First-principles data

Q: What does r2SCAN+rVV10 on rescaled rev-vdW-DF2 geometries give for Ru substituting for one Mo atom at a depth of 5.0 Å in Si-terminated tetragonal MoSi2(112) (remark: the same calculation in rev-vdW-DF2 missed its lab check on pure metals)?
A: The substitution energy (Ru taken from solid Ru, Mo returned to solid Mo) is 0.08 eV.

Q: What does BEEF-vdW on rescaled rev-vdW-DF2 geometries give for S in place of one Ni atom 3.4 Å below the ferromagnetic Ni(100) surface (remark: the same calculation in rev-vdW-DF2 missed its lab check on pure metals)?
A: The substitution energy (S taken from gaseous H2S minus H2, Ni returned to ferromagnetic solid Ni) is 0.56 eV and the segregation energy (from the like site 5.2 Å deep, negative if this site is favored) is 0.01 eV.

Q: What does RPBE on r2SCAN geometries give for substitutional Cu on the Ti site in amorphous TiSi (site-averaged) (remark: not checked against measurements; a learned potential made the glass)?
A: The substitution energy (against bulk Cu and bulk Ti) is 1.37 eV.

Task: estimate the r2SCAN+rVV10 on rescaled rev-vdW-DF2 geometries result for one W atom filling a monovacancy 4.6 Å beneath the Ru(10-10) surface (remark: the same calculation in rev-vdW-DF2 missed its lab check on pure metals).
Answer: substitution energy (W taken from solid W, Ru returned to solid Ru) -0.20 eV

Q: What does r2SCAN+rVV10 on rescaled rev-vdW-DF2 geometries give for substitutional S at the Ti site 1.0 Å below the Si-terminated C54-TiSi2(111) surface (unit cell with a < b < c, S leaves the site during geometry optimization) (remark: the same calculation in rev-vdW-DF2 missed its lab check on pure metals; the clean surface is partly reconstructed; metastable, as the impurity lies lower away from the site)?
A: The substitution energy (S taken from gaseous H2S minus H2, Ti returned to solid Ti) is 1.48 eV and the segregation energy (from the like site 4.7 Å deep, negative if this site is favored) is -2.69 eV.

Q: What does RPBE on r2SCAN geometries give for substitutional Rh on the W site in amorphous W39Si23N38 (site-averaged) (remark: not checked against measurements; a learned potential made the glass)?
A: The substitution energy (against bulk Rh and bulk W) is -0.50 eV.

Q: What does BEEF-vdW on rescaled rev-vdW-DF2 geometries give for N_Si in Ti5Si3(0001) (top surface layer, Si/Ti-terminated) (remark: the same calculation in rev-vdW-DF2 missed its lab check on pure metals)?
A: The substitution energy (N taken from gaseous NH3 minus 3/2 H2, Si returned to solid Si) is -0.45 eV and the segregation energy (from the like site 5.1 Å deep, negative if this site is favored) is -2.41 eV.

Task: estimate the RPBE on rescaled rev-vdW-DF2 geometries result for substitutional N at the Sc site 2.6 Å below the Al/Sc-terminated Al3Sc(111) surface (structural relaxation displaces nitrogen from the site) (remark: the same calculation in rev-vdW-DF2 missed its lab check on pure metals).
Answer: substitution energy (N taken from gaseous NH3 minus 3/2 H2, Sc returned to solid Sc) 2.49 eV and segregation energy (from the like site 4.9 Å deep, negative if this site is favored) -0.21 eV

Task: estimate the r2SCAN+rVV10 on rescaled rev-vdW-DF2 geometries result for Mo substituting for one Si atom at a depth of 2.1 Å in Sc-terminated ScSi(010) (axes c < a < b, Mo relaxes off the site) (remark: the same calculation in rev-vdW-DF2 missed its lab check on pure metals; a host atom moved far off its site).
Answer: substitution energy (Mo taken from solid Mo, Si returned to solid Si) 2.85 eV and segregation energy (from the like site 5.4 Å deep, negative if this site is favored) -0.62 eV

Task: estimate the BEEF-vdW on rescaled rev-vdW-DF2 geometries result for substitutional Ta at the Ni site 0.2 Å below the Al/Ni-terminated NiAl(110) surface (remark: the same calculation in rev-vdW-DF2 missed its lab check on pure metals).
Answer: substitution energy (Ta taken from solid Ta, Ni returned to ferromagnetic solid Ni) 2.10 eV and segregation energy (from the like site 4.2 Å deep, negative if this site is favored) -0.42 eV

Task: estimate the RPBE on rescaled rev-vdW-DF2 geometries result for one P dopant at a first-layer Ir lattice site of the Ir(100) slab (structural relaxation displaces phosphorus from the site) (remark: the same calculation in rev-vdW-DF2 missed its lab check on pure metals; the real surface reconstructs, unlike this one).
Answer: substitution energy (P taken from gaseous PH3 minus 3/2 H2, Ir returned to solid Ir) -1.63 eV and segregation energy (from the like site 3.8 Å deep, negative if this site is favored) -3.19 eV

Q: What does RPBE on rescaled rev-vdW-DF2 geometries give for the Si-terminated ZrSi2(021) slab with one F atom substituted for Si in its uppermost atomic plane (axes c < a < b, F relaxes off the site) (remark: the same calculation in rev-vdW-DF2 missed its lab check on pure metals)?
A: The substitution energy (F taken from gaseous HF minus ½ H2, Si returned to solid Si) is -1.37 eV and the segregation energy (from the like site 5.6 Å deep, negative if this site is favored) is -2.86 eV.

Task: estimate the rev-vdW-DF2 result for Ga_Ni in NiSi(111) (Ni/Si-terminated, site depth 0.5 Å) (b < a < c setting) (remark: this method missed its lab check on pure metals; a host atom moved far off its site).
Answer: substitution energy (Ga taken from gaseous GaH3 minus 3/2 H2, Ni returned to ferromagnetic solid Ni) -0.99 eV and segregation energy (from the like site 4.0 Å deep, negative if this site is favored) -1.83 eV

Q: What does RPBE on rescaled rev-vdW-DF2 geometries give for Sb in place of one Ni atom 0.7 Å below the Ni-terminated δ-Ni2Si(100) surface (axes b < a < c, Sb relaxes off the site) (remark: the same calculation in rev-vdW-DF2 missed its lab check on pure metals; the clean slab may be magnetic)?
A: The substitution energy (Sb taken from gaseous SbH3 minus 3/2 H2, Ni returned to ferromagnetic solid Ni) is -0.94 eV.

Q: What does PBEsol on r2SCAN geometries give for substitutional Ir on the Ni site in amorphous Ni50Ta50 (site-averaged) (remark: not checked against measurements; a learned potential made the glass; only 2 sites gave a value)?
A: The substitution energy (against bulk Ir and bulk Ni) is -0.43 eV.

Q: What does r2SCAN+rVV10 on rescaled rev-vdW-DF2 geometries give for one I atom filling a monovacancy 4.1 Å beneath the Cu(111) surface (remark: the same calculation in rev-vdW-DF2 missed its lab check on pure metals)?
A: The substitution energy (I taken from gaseous HI minus ½ H2, Cu returned to solid Cu) is 2.90 eV.

Task: estimate the RPBE on rescaled rev-vdW-DF2 geometries result for the Al-terminated RuAl(100) slab with one Cu atom substituted for Al in its uppermost atomic plane (remark: the same calculation in rev-vdW-DF2 missed its lab check on pure metals).
Answer: substitution energy (Cu taken from solid Cu, Al returned to solid Al) 1.27 eV and segregation energy (from the like site 5.8 Å deep, negative if this site is favored) -1.02 eV

Q: What does rev-vdW-DF2 give for Ni in place of one W atom in the top plane of the W(110) surface (remark: this method missed its lab check on pure metals)?
A: The substitution energy (Ni taken from ferromagnetic solid Ni, W returned to solid W) is 0.05 eV and the segregation energy (from the like site 4.4 Å deep, negative if this site is favored) is -1.02 eV.

Task: estimate the rev-vdW-DF2 result for F in place of one Mo atom 2.4 Å below the Si-terminated Mo3Si(110) surface (remark: this method missed its lab check on pure metals).
Answer: substitution energy (F taken from gaseous HF minus ½ H2, Mo returned to solid Mo) 3.06 eV and segregation energy (from the like site 4.1 Å deep, negative if this site is favored) -0.17 eV

Q: What does rev-vdW-DF2 give for one Al atom filling a monovacancy 4.5 Å beneath the Ti(0001) surface (remark: this method missed its lab check on pure metals; magnetic, but relaxed without spin)?
A: The substitution energy (Al taken from solid Al, Ti returned to solid Ti) is -1.00 eV.

Q: What does BEEF-vdW on rescaled rev-vdW-DF2 geometries give for one F atom filling a monovacancy 1.8 Å beneath the Rh(100) surface (remark: the same calculation in rev-vdW-DF2 missed its lab check on pure metals; metastable, as the impurity lies over 1 eV lower away from the site)?
A: The substitution energy (F taken from gaseous HF minus ½ H2, Rh returned to solid Rh) is 3.56 eV and the segregation energy (from the like site 3.7 Å deep, negative if this site is favored) is 0.07 eV.

Q: What does BEEF-vdW on rescaled rev-vdW-DF2 geometries give for Mo in place of one N atom 2.1 Å below the TiN(100) surface (remark: the same calculation in rev-vdW-DF2 missed its lab check on pure metals; metastable, as a structure with a displaced host atom lies over 1 eV lower)?
A: The substitution energy (Mo taken from solid Mo, N returned to gaseous NH3 minus 3/2 H2) is 9.83 eV and the segregation energy (from the like site 4.3 Å deep, negative if this site is favored) is 0.32 eV.

Task: estimate the RPBE on rescaled rev-vdW-DF2 geometries result for substitutional Ti at the Ir site 4.4 Å below the Al/Ir-terminated IrAl(110) surface (remark: the same calculation in rev-vdW-DF2 missed its lab check on pure metals).
Answer: substitution energy (Ti taken from solid Ti, Ir returned to solid Ir) 1.53 eV

Q: What does rev-vdW-DF2 give for Hf_Si in CoSi2(111) (Si termination, depth 1.5 Å) (remark: this method missed its lab check on pure metals; the thin clean slab is slightly more stable with its upper planes slid)?
A: The substitution energy (Hf taken from solid Hf, Si returned to solid Si) is 0.29 eV and the segregation energy (from the like site 6.1 Å deep, negative if this site is favored) is -0.07 eV.